Simulation summary

Crystal  Symmetry  Method  Result
Pt7Au  Fm-3m, #225  r2SCAN meta-GGA  shortest Pt–Au distance 2.80 angstrom; Pt–Pt nearest-neighbor distance 2.80 angstrom
Li4HfGeO6  C2, #5  r2SCAN meta-GGA  electron band mass 0.70 m0
Ta4RhSi  P4/mcc, #124  r2SCAN meta-GGA  N(EF) including spin-orbit coupling 0.94 per eV per atom; E_coh with spin-orbit coupling 7.10 eV per atom
CrCo2  Cmcm, #63  r2SCAN meta-GGA  magnetization M 1.1 μB per atom